First-principles data

Within PBEsol ΔSCF on r²SCAN+rVV10 geometries, a C atom (in C11H10Co2O5; bonded to O and Co; one of 4 alike) of the adsorbed product of the step CCTBA → CO* + C11H10Co2O5* (CCTBA dissociates at its Co-C bond) on bare monoclinic HfO2(-111) (coverage 0.76 per nm²) (remark: its lab check passed, but had no case like this; the product may have lower forms; less sure, as electrons probably drifted into a level that the hole pulls down) is found to have a core-level C 1s binding energy (from the vacuum level of the adsorbate-free surface, calibrated to one measured line) of 292.60 eV.
C on Si's site next to Sn on Si's site in α-quartz SiO2 (space group P3221) (in its lowest form at each charge) was studied in HSE06 hybrid DFT (remark: not checked against measurements), where its change in formation energy at a hydrostatic volume change of -1.5% (charge 0) equals -58 meV, its change in formation energy at a hydrostatic volume change of +1.5% (charge 0) equals 65 meV, its change in formation energy at -2% biaxial strain in the (001) plane (charge 0) equals -130 meV, its change in formation energy at +2% biaxial strain in the (001) plane (charge 0) equals 157 meV, its change in formation energy at -1% strain under uniaxial stress along [100] in the most favourable orientation (charge 0) equals -81 meV and its change in formation energy at +1% strain under uniaxial stress along [100] in the most favourable orientation (charge 0) equals -7 meV.